Q: What does optB88-vdW//r2SCAN+rVV10 give for the reaction Mo(NtBu)2(NMe2)* + H2 → MoH(NtBu)(NHtBu)(NMe2)* on methylated amorphous SiO2 (a model of SiOCH), with 2.8 Si-CH3 and 1.4 OH per nm², carrying the product of O-H* + Mo(NtBu)2(NMe2)2 → O-Mo(NtBu)2(NMe2)* + HNMe2 (lateral cell area: 1.45 nm²) (remark: not checked against measurements; one patch of a glass that a learned potential made; the reference surface relaxed to a lower form; the slab may have a lower form)?
A: The activation barrier (from the adsorbed state) is 1.57 eV, the transition-state energy (relative to the separated reactants) is 1.49 eV and the reaction energy (from the separated reactants to the adsorbed products) is -0.01 eV.

Task: estimate the HSE06-D3(BJ)//r2SCAN+rVV10 with a CCSD(T) cluster correction result for the reaction BH3(g) → BH2* + H* (dissociative adsorption) at the two atoms of one dimer (bare Si and bare Si) on otherwise Br-covered Si(001)-2×1 (2.36 nm² cell) (remark: r2SCAN+rVV10 missed its lab check on barriers; a higher saddle may lie on the way; the saddle covers only a later part of the step).
Answer: activation barrier (from the start of the path) -0.02 eV, transition-state energy (relative to the separated reactants) -2.04 eV and reverse barrier 0.10 eV